Simulation summary

Formula	Space group	Functional	Remark	Result
HfZrFeRu	F-43m	r2SCAN + spin-orbit coupling	-	magnetocrystalline anisotropy K 0.46 MJ/m³; magnetocrystalline anisotropy (MCA) 0.19 meV per magnetic atom
Dy3Cu4Ge4	Immm, No. 71	r2SCAN	-	real permittivity ε′ at 633 nm 6.1; dielectric loss factor ε″ at 633 nm wavelength 18
Cs2WBr2F4	I4/mmm	HSE06	-	calculated minimum vertical gap between the valence and conduction bands 2.47 eV
NiCu2	C2/m, No. 12	r2SCAN	-	C44 57.9 GPa; C55 82.4 GPa; C66 60.5 GPa; C15 -31.0 GPa; C25 19.9 GPa; C35 11.9 GPa
BaAg2ZnIn	Imm2, No. 44	r2SCAN	-	real permittivity ε′ at 633 nm -12; dielectric loss factor ε″ at 633 nm wavelength 11
terbium orthothiophosphate (TbPS4)	I41/acd, No. 142	r2SCAN	4f levels left out	E_hull 0.0 meV per atom; calculated density 3.83 g/cm3
K2Ni(SO4)2·6H2O	P21/c	r2SCAN+U	-	electron m* (∥ b) 28 mₑ; me*[001] 49 mₑ
MnSbSe2I	C2/m, No. 12	r2SCAN+rVV10	-	shear elastic modulus 22.7 GPa; Young modulus 56.1 GPa; Poisson's ratio ν 0.24; calculated density 5.69 g/cm3; incompressibility K 34.4 GPa; universal elastic anisotropy index 0.50